ωB97M-V/SMD//B3LYP-D4 predicts that the first transition state in the aqueous cleavage of the Zr-O bond of Zr(OH)3-OZr(OH)3 (a cluster model of ZrO2) by oxalic acid (3 further explicit waters, etchant at 1 mol/L, a path on which the metal first binds the new group; at this point: Zr-O forms) has a Zr(central)–O(leaving) Wiberg index of 0.54, a partial charge on the central Zr from IAO population analysis of 1.82 e, a partial charge on the leaving oxygen from intrinsic atomic orbital analysis of -0.81 e and a Wiberg bond order (WBO) of the forming zirconium–oxygen bond of 0.04. ωB97M-V/SMD//B3LYP-D4 gives the first transition state in the aqueous cleavage of the Zr-O bond of Zr(OH)3-OSi(OH)3 (a cluster model of a silicate of Zr) by F⁻ (3 further explicit waters, etchant at 1 mol/L, a path on which the metal first binds the new group; at this point: Zr-F forms and Zr-O breaks) a Zr(central)–O(leaving) Wiberg index of 0.66, a partial charge on the central Zr from IAO population analysis of 1.71 e, a partial charge on the leaving oxygen from intrinsic atomic orbital analysis of -0.99 e and a Wiberg bond order (WBO) of the forming zirconium–fluorine bond of 0.12. ωB97M-V/SMD//B3LYP-D4 gives intermediate 2 of the aqueous Zr(OH)₂F-OZr(OH)₃ + HF reaction (Zr-O bond breaking, cluster model of ZrO₂) (3 further explicit waters, etchant at 1 mol/L, a path on which the metal first binds the new group; at this point: with the bond whole and a new group other than water on the metal) a Zr(central)–O(leaving) Wiberg index of 0.45, a partial charge on the central Zr from IAO population analysis of 1.81 e and a partial charge on the leaving oxygen from intrinsic atomic orbital analysis of -0.83 e.